- tetragonal SrTiO₃ in I4/mcm, tetragonal, vacancy-Al pair (V_O–Al_Ti), charge +2, spin 1/2, on the O site with 4 Sr and 2 Ti at a mean 2.49 Å, about C1 symmetry, nucleus: Sr with 12 O at 2.65 to 2.91 Å, 2.79 Å from the atom with the most spin: PBEsol on HSE06 geometries (remark: some of the distortion may be the host's own) ⁸⁷Sr quadrupolar coupling constant C_Q -12.7 MHz, ∫(ρ↑ − ρ↓) dV over the atom's Voronoi cell -0.003 electrons
- Nb in place of one Pd atom 3.9 Å below the Pd(100) surface: BEEF-vdW on rescaled rev-vdW-DF2 geometries (remark: the same calculation in rev-vdW-DF2 missed its lab check on pure metals) substitutional formation energy E_form (Nb supplied by solid niobium, Pd removed to solid palladium) -2.67 eV
- amorphous GaZnO_x (Ga/Zn = 1/5), O atom (bonded to 1 Ga and 3 Zn at 1.85 to 2.24 Å), quenched sample no. 3, free of defects: HSE06 on r2SCAN geometries (remark: such values missed their lab check; a learned potential made the glass) ¹⁷O quadrupole coupling C_Q (eQV_zz/h) 3.57 MHz
- polar orthorhombic (Pca21) Hf0.5Zr0.5O2 with Ba on 3.12% of the cation sites and compensating vacancies on 1.56% of the O sites, clamped to the polar phase's (001) plane at +1% biaxial strain, in its own lowest orientation, one quasi-random Zr16Hf15BaO63 cell: r2SCAN+rVV10 volume per cation 34.06 Å³, σ_in-plane, mean (+ tensile, − compressive) 1.9 GPa
- hydrolysis of the Hf–O bond in the HfO₂ cluster model HfF₃-OHf(OH)₃ by H2O in aqueous solution, hydrolysis pathway, in pure water, 3 extra water molecules treated explicitly: ωB97M-V/C-PCM//B3LYP-D4 (remark: this method missed its lab check; the change with temperature is unreliable; the metal has fewer neighbors than in many solids, so may react far more easily than its film; the metal may hold too few waters; ωB97M-V's barriers on metals are below measured ones; forms with a further bridge, which can be much lower, were left out) log10 of the reaction rate per bond in 1/s from the Eyring equation for pure water at 80 °C 1.6, log10 of the reaction rate per bond in 1/s from the Eyring equation for pure water at 160 °C 3.8
- AlN(10-10) fully covered with Al–NH₂ and N–H groups (one adsorbate per top-layer Al or N), band of the Mo-Cl stretch of Cl bonded to Mo (one mode per cell) at the reacting site after the step N-H* + MoO2Cl2 → N-MoO2Cl* + HCl, cell area 0.9 nm²: r2SCAN+rVV10 (remark: not checked against measurements; the product may have lower forms; less sure, as it couples to atoms that were held) I_IR per cell (E ⊥ surface) 9.4 km/mol
- oxygen vacancy near the interface between amorphous Al₂O₃ and ZnO(11-20), 2.3 Å from the interface 1 plane, in ZnO, coordinated to 4 Zn: HSE06 (remark: one site in one model; a metastable level; this method missed its lab check) defect level (+1/0) above E_V of a-Al₂O₃ 1.70 eV, E_c − E(+1/0), amorphous Al₂O₃ 3.73 eV
- bare Ge(100), with buckled dimers (p(2×2)), C atom (in C6H18HfN3; bonded to 3 H and N; C-N 1.46 Å; one of 4 alike) of the adsorbed product of the step Hf(NMe2)3* → Hf(NMe2)2* + NMe2* (earlier: Hf(NMe2)4 dissociates at its bond to NMe2), coverage 0.78 per nm²: PBEsol ΔSCF on r2SCAN+rVV10 geometries (remark: not checked against measurements; the product may have lower forms) carbon 1s core-electron binding-energy shift relative to C bonded to 3 H and N in gaseous Hf(NMe2)4, averaged over 8 such atoms 0.27 eV
- Si(111):H with a single H on every topmost Si atom, F atom (bonded to Ta; F-Ta 1.84 Å) of intact adsorbed TaF5, 0.87 nm⁻² coverage: HSE06 ΔSCF on r2SCAN+rVV10 geometries (remark: its lab check passed, but had no case like this) F 1s binding energy (referenced to the vacuum level of the adsorbate-free surface, calibrated to one measured line) 691.63 eV
- monoclinic HfO₂ in P2₁/c, monoclinic, Ti-C pair (Ti_Hf–C_O), charge +1, spin 1/2, on the O site with 3 Hf at a mean 2.08 Å, about C1 symmetry, nucleus: Ti with 1 C at 1.96 Å and 6 O at 1.99 to 2.23 Å, part of the defect, 1.96 Å from the atom with the most spin: DD-PBE0 on HSE06 geometries (remark: this charge is never the stable one) ∫(ρ↑ − ρ↓) dV over the atom's Voronoi cell 0.091 electrons
- (110) SrTiO₃/SrSnO₃ perovskite SL, P21 phase, 1/1 stacking of cation planes, no applied stress: r2SCAN+rVV10 (remark: not checked against measurements) VBM O fraction 0.97, Ti character of the CBM 0.82, O character of the CBM 0.14
- initially bare Ru(10-10), after adsorbing 17.4 N per nm², 0.92 nm² cell: r2SCAN+rVV10 (remark: a rebuilt layer, which a real surface needn't reach; r2SCAN+rVV10's magnetism here may be an artefact) mean net Bader charge before modification, lifted surface Ru atoms bonded to 3 added N atoms -0.04 e, post-modification mean Bader charge, lifted surface Ru bonded to 3 added N 0.91 e, pre-modification mean bond distance of intact back bonds to Ru for lifted surface Ru coordinated by 3 added N 2.630 Å, mean Ru–Ru back-bond length after modification (intact bonds, lifted surface Ru bound to 3 added N) 2.850 Å
- grain boundary diffusion of Ti along the Σ3(111)[1-10] symmetric tilt boundary of fcc Al: r²SCAN (remark: this method missed its lab check) activation energy for migration of the Ti–vacancy pair on Al sites along [1-10] 1.72 eV, activation energy for migration of the Ti–vacancy pair on Al sites along [11-2] 1.72 eV
- silicon dangling bond with one oxygen and two silicon neighbors close to the interface of a HfO₂/SiO₂ bilayer on Si(001) (model 2), 0.5 Å into the Si from interface 1, the upper (001) face of Si against SiO2, total charge 0, reaction: Si• + HF → Si-F + H: LC-ωPBE (remark: one path at one site in one model; the released atom ends up bonded, not free; an end point may not be fully relaxed; the reactants have a lower arrangement; not checked against measurements) initial-state energy relative to the isolated neutral dangling bond and gas-phase HF -0.16 eV
- α-In₂Se₃-type In₂S₂Se QL, atomic order S-In-S-In-Se (bottom first), geometry optimized from a polar guess, CN 4 metal at the bottom and CN 6 metal at the top: PBEsol with spin-orbit coupling (remark: not checked against measurements; another form is lower than the polar one) computed VBM–CBM gap 0.39 eV
- fragmentation of surface-bound AlH(CH₃)₂ into surface-bound AlH(CH₃) and CH₃ on aluminum-terminated Al₃Ta(110) with 17.2 predeposited aluminum atoms per square nanometer, surface cell area 1.4 nm²: harmonic transition-state theory on r2SCAN+rVV10//rev-vdW-DF2 (remark: the same calculation in rev-vdW-DF2 missed its lab check on clean surfaces' barriers; the barrier may be too high, as the path starts above the reactants' lowest state) log10 of the forward rate constant in s⁻¹ at 200 °C 8.3, log10 of the forward rate constant in s⁻¹ at 300 °C 9.0, log10 of the forward rate constant in s⁻¹ at 400 °C 9.4, common logarithm of the reaction probability per molecule striking the surface from the gas at 300 °C 0.0